DFT results

- orthorhombic Ba₂HOBr [Cmme]: r²SCAN+rVV10 formation energy -2.15 eV atom⁻¹
- monoclinic Ba₃Ag₂N [C2/c]: r2SCAN meta-GGA average Bader charge of Ba 1.22 e, average Bader charge of Ag -0.94 e, average Bader charge of N -1.77 e